First-principles data

Calculations on ZrTa3Ge2 (zirconium tantalum germanide) (Fmm2) with HSE06 yield a calculated band gap of 0.00 eV.
With r²SCAN, we obtain for PbSi7 (lead silicide) (Cmm2) an elastic Debye temperature of 388.7 K.